GdxY1−xVO4 (x = 0.875) (I4_1/amd), random-alloy phase by DFT (r2SCAN) → mean abs. μ_spin in Gd spheres 6.88 Bohr magnetons
V3Si0.75Ga0.25 (Pm-3n), random-alloy phase by DFT (r2SCAN) → mean abs. μ_spin in V spheres 0.36 Bohr magnetons
MnCoSi0.75Ge0.25 (Pnma), random alloy by DFT (r2SCAN) → mean abs. μ_spin in Mn spheres 3.41 Bohr magnetons, mean abs. μ_spin in Co spheres 0.82 Bohr magnetons, mean abs. μ_spin in Si spheres 0.10 Bohr magnetons, mean abs. μ_spin in Ge spheres 0.09 Bohr magnetons
(AsxNi1−x)2Se3 (x = 0.75) (P2_1/c), random-alloy phase by r²SCAN+rVV10 (remark: The cell didn't keep the structure that is given, since its atoms moved up to 0.9 Å from their sites, so its values are those of a distorted form) → mean abs. μ_spin in Ni spheres 0.43 Bohr magnetons
VxSn1−xO2 (x = 0.625) (Cmmm), random-alloy phase by r²SCAN+U (remark: The cell didn't keep the structure that is given, since the atoms of one kind of site moved 0.21 Å together, so its values are those of a distorted form) → mean abs. μ_spin in V spheres 0.83 Bohr magnetons
AlxTi1−xN (x = 0.938) (P6_3mc), random-alloy phase by DFT (r2SCAN) → mean abs. μ_spin in Ti spheres 0.53 Bohr magnetons
CaSnxRu1−xO3 (x = 0.5) (Pnma), random-alloy phase by DFT (r2SCAN) → mean abs. μ_spin in Ru spheres 1.14 Bohr magnetons, mean abs. μ_spin in O spheres 0.08 Bohr magnetons
BaMo0.7Zr0.3(PO4)2 (P-1), random-alloy phase by r²SCAN+U → mean abs. μ_spin in Mo spheres 1.10 Bohr magnetons
ScxNp1−xN (x = 0.733) (Fm-3m), random-alloy phase by DFT (r2SCAN) → mean abs. μ_spin in Np spheres 2.67 Bohr magnetons
Cu2Hg0.5Mn0.5SnS4 (I-42m), random-alloy phase by DFT (r2SCAN) → mean abs. μ_spin in Mn spheres 4.17 Bohr magnetons
YVxCr1−xO3 (x = 0.25) (Pnma), random-alloy phase by r²SCAN+U → mean abs. μ_spin in Cr spheres 2.37 Bohr magnetons, mean abs. μ_spin in V spheres 1.47 Bohr magnetons
MnxTi1−xB (x = 0.75) (Pnma), random-alloy phase by DFT (r2SCAN) → mean abs. μ_spin in Ti spheres 0.25 Bohr magnetons, mean abs. μ_spin in Mn spheres 2.06 Bohr magnetons, mean abs. μ_spin in B spheres 0.07 Bohr magnetons